With B2GP-PLYP-D3(BJ)//ωB97X-D3(BJ), we obtain for gaseous WCp (name: (cyclopentadienyl)tungsten) (remark: not checked against measurements; a ground state's spin is unsure; a structure keeps a stray imaginary mode; the ion may have a lower form) an ionization energy (adiabatic) of 6.30 eV. With r²SCAN-D4//ωB97X-D3(BJ), we obtain for gaseous PH2Cl (name: chlorophosphine) (remark: not checked against measurements) an ionization energy (adiabatic) of 9.46 eV, an adiabatic EA of 0.82 eV and a VDE (anion) of 2.49 eV. With ωB97M-V//ωB97X-D3(BJ), we obtain for gaseous C4H3S (SMILES [c]1ccsc1) (remark: not checked against measurements; a ground state's spin is unsure) an ionization energy (adiabatic) of 8.56 eV. With r²SCAN-D4//ωB97X-D3(BJ), we obtain for gaseous IrOBr4 (name: tetrabromooxoiridium) (remark: not checked against measurements) an adiabatic ionisation energy to the rearranged cation of 9.41 eV, a vertical electron affinity of 3.55 eV, an adiabatic EA of 4.16 eV and a VDE (anion) of 4.34 eV. Calculations on gaseous MoCl4(NCMe)2 (name: bis(acetonitrile)tetrachloromolybdenum) with ωB97M-V//ωB97X-D3(BJ) (remark: not checked against measurements) yield an ionization energy (adiabatic) of 7.52 eV, a vertical electron affinity of 2.32 eV, an adiabatic EA of 2.69 eV and a VDE (anion) of 2.89 eV. With CCSD(T)//ωB97X-D3(BJ), we obtain for gaseous SiOF (name: fluorooxosilicon) an ionization energy (adiabatic) of 10.01 eV. With ωB97M-V//ωB97X-D3(BJ), we obtain for gaseous NClBr2 (name: dibromochloroamine) (remark: not checked against measurements) an ionization energy (adiabatic) of 9.15 eV, a vertical electron affinity of 1.38 eV and an adiabatic EA of 2.46 eV. With B2GP-PLYP-D3(BJ)//ωB97X-D3(BJ), we obtain for gaseous CdI2 (name: cadmium diiodide) (remark: not checked against measurements) an ionization energy (adiabatic) of 9.41 eV and an adiabatic EA of 1.62 eV. With r²SCAN-D4//ωB97X-D3(BJ), we obtain for gaseous AlH2(hmds) (name: (bis(trimethylsilyl)amido)dihydridoaluminium) (remark: not checked against measurements) an ionization energy (adiabatic) of 7.84 eV, an adiabatic EA of 0.49 eV and a VDE (anion) of 1.41 eV. Calculations on gaseous OsO4 (name: osmium tetroxide) with ωB97M-V//ωB97X-D3(BJ) (remark: not checked against measurements; the double hybrid and the other functionals disagree) yield an ionization energy (adiabatic) of 12.40 eV. Calculations on gaseous GaCl2(PMe3) (name: dichloro(trimethylphosphine)gallium) with ωB97M-V//ωB97X-D3(BJ) (remark: not checked against measurements) yield an ionization energy (adiabatic) of 5.98 eV. With ωB97M-V//ωB97X-D3(BJ), we obtain for gaseous GaO2 (name: gallium dioxide) (remark: not checked against measurements; a ground state's spin is unsure) an ionization energy (adiabatic) of 10.28 eV. With r²SCAN-D4//ωB97X-D3(BJ), we obtain for gaseous BrCN (name: cyanogen bromide) an ionization energy (adiabatic) of 11.46 eV. With r²SCAN-D4//ωB97X-D3(BJ), we obtain for gaseous CClI2 (name: chlorodiiodomethyl radical) an ionization energy (adiabatic) of 7.60 eV. Calculations on gaseous P2 (name: diphosphorus) with CCSD(T)//ωB97X-D3(BJ) (remark: not checked against measurements) yield an ionization energy (adiabatic) of 10.47 eV, a vertical electron affinity of 0.34 eV, an adiabatic EA of 0.56 eV and a VDE (anion) of 0.56 eV. With r²SCAN-D4//ωB97X-D3(BJ), we obtain for gaseous MeSH (name: methanethiol) an ionization energy (adiabatic) of 9.18 eV.